Calculated properties

We ran collision-limit rate theory on ωB97M-V//ωB97X-D3(BJ) on gas-phase ligand exchange between TiHF₃ and BH₃ to form TiH₂F₂ and BH₂F (remark: not checked against measurements; no saddle was found, and the real rate may be far lower; the pair may be trapped as a complex) and found that its log10 of an upper bound on the fraction of collisions that lead to reaction at 100 °C in the high-pressure limit is -8.1, its log10 of an upper bound on the fraction of collisions that lead to reaction at 200 °C in the high-pressure limit is -6.2, its log10 of an upper bound on the fraction of collisions that lead to reaction at 300 °C in the high-pressure limit is -5.0 and its log10 of an upper bound on the fraction of collisions that lead to reaction at 400 °C in the high-pressure limit is -4.1.
We ran collision-limit rate theory on ωB97M-V//ωB97X-D3(BJ) on MoOCl₃ + H₂O₂ → MoO(OOH)Cl₂ + HCl (gas-phase protonolysis) (remark: this method missed its lab check on rates; no saddle was found, and the real rate may be far lower; a second search found a slower path, over a saddle) and found that its log10 of an upper bound on the fraction of collisions that lead to reaction at 200 °C in the high-pressure limit is -0.1, its log10 of an upper bound on the fraction of collisions that lead to reaction at 300 °C in the high-pressure limit is -0.2 and its log10 of an upper bound on the fraction of collisions that lead to reaction at 400 °C in the high-pressure limit is -0.3.
We ran collision-limit rate theory on ωB97M-V//ωB97X-D3(BJ) on gas-phase ligand exchange between YCl₃ and AlH(CH₃)₂ to form YHCl₂ and Al(CH₃)₂Cl (remark: not checked against measurements; no saddle was found, and the real rate may be far lower; the pair may be trapped as a complex) and found that its log10 of an upper bound on the fraction of collisions that lead to reaction at 100 °C in the high-pressure limit is -7.1, its log10 of an upper bound on the fraction of collisions that lead to reaction at 200 °C in the high-pressure limit is -5.4, its log10 of an upper bound on the fraction of collisions that lead to reaction at 300 °C in the high-pressure limit is -4.3 and its log10 of an upper bound on the fraction of collisions that lead to reaction at 400 °C in the high-pressure limit is -3.5.
When the gas-phase ligand exchange Hf(N(CH3)2)3Cp + Zn(C2H5)2 → Hf(N(CH3)2)2(C2H5)Cp + Zn(N(CH3)2)(C2H5) is calculated with collision-limit rate theory on ωB97M-V//ωB97X-D3(BJ) (remark: not checked against measurements; no saddle was found, and the real rate may be far lower; one step's saddle wasn't found in DFT), the log10 of an upper bound on the fraction of collisions that lead to reaction at 100 °C in the high-pressure limit is -8.8, the log10 of an upper bound on the fraction of collisions that lead to reaction at 200 °C in the high-pressure limit is -6.9, the log10 of an upper bound on the fraction of collisions that lead to reaction at 300 °C in the high-pressure limit is -5.6 and the log10 of an upper bound on the fraction of collisions that lead to reaction at 400 °C in the high-pressure limit is -4.7.
We ran collision-limit rate theory on ωB97M-V//ωB97X-D3(BJ) on gas-phase ligand exchange between TiHCl₃ and BH₃ to form TiH₂Cl₂ and BH₂Cl (remark: not checked against measurements; no saddle was found, and the real rate may be far lower; the pair may be trapped as a complex) and found that its log10 of an upper bound on the fraction of collisions that lead to reaction at 100 °C in the high-pressure limit is -11.7, its log10 of an upper bound on the fraction of collisions that lead to reaction at 200 °C in the high-pressure limit is -9.0, its log10 of an upper bound on the fraction of collisions that lead to reaction at 300 °C in the high-pressure limit is -7.3 and its log10 of an upper bound on the fraction of collisions that lead to reaction at 400 °C in the high-pressure limit is -6.0.